First-principles data

Y2RuAl [P4/mmm] by r²SCAN → EFG tensor eigenvalue Vzz for Y 0.93 ×10²¹ V/m², electric field gradient asymmetry η at the yttrium nucleus 0.00, EFG tensor eigenvalue Vzz for Ru 2.91 ×10²¹ V/m², electric field gradient asymmetry η at the ruthenium nucleus 0.00, unsigned quadrupole coupling constant (QCC) of Ru 32.3 MHz, maximum ruthenium nuclear quadrupole resonance (NQR) frequency 9.70 MHz
Ga2Ir2Sr [Fddd] by r²SCAN → total DOS at the Fermi energy calculated with SOC 0.02 per eV per atom
Bi2Ti2O7 (bismuth pyrotitanate) [C2/m] by r²SCAN → EFG tensor eigenvalue Vzz for Bi -27.9 ×10²¹ V/m², electric field gradient asymmetry η at the bismuth nucleus 0.67, unsigned quadrupole coupling constant (QCC) of Bi 284 MHz, maximum bismuth nuclear quadrupole resonance (NQR) frequency 45.6 MHz, EFG tensor eigenvalue Vzz for Ti -1.83 ×10²¹ V/m², electric field gradient asymmetry η at the titanium nucleus 0.13
SnZnO2 [C2/m], 119Sn Mössbauer resonance by r²SCAN → site-averaged isomer shift δIS (CaSnO3 or SnO2 reference) 2.77 mm/s